Calculations on B on Al's site next to C on N's site in wurtzite AlN (P63mc) (charge 0, spin 1/2, about C1 symmetry, nucleus: Al with 3 N at 1.87 to 1.90 Å and 1 C at 2.00 Å, 2.0 Å from the atom with the most spin) with PBEsol on HSE06 geometries (remark: the isotropic part lacks core polarization) yield an a$_{iso}$(²⁷Al) of -17.7 MHz and an axial part b of the aluminum-27 hyperfine interaction (A∥ = A$_{iso}$ + 2b) of 2.20 MHz.
With r2SCAN on HSE06 geometries, we obtain for Mg on Al's site next to N on O's site in θ-Al2O3 (C2/m) (charge +1, spin 1/2, on the O site with 3 Al at a mean 1.83 Å and the Al site with 6 O at a mean 1.93 Å, about C1 symmetry, nucleus: Al with 5 O at 1.87 to 1.93 Å and 1 N at 2.10 Å, 2.1 Å from the atom with the most spin) (remark: the isotropic part lacks core polarization) an a$_{iso}$(²⁷Al) of -14.4 MHz and an axial part b of the aluminum-27 hyperfine interaction (A∥ = A$_{iso}$ + 2b) of 1.03 MHz.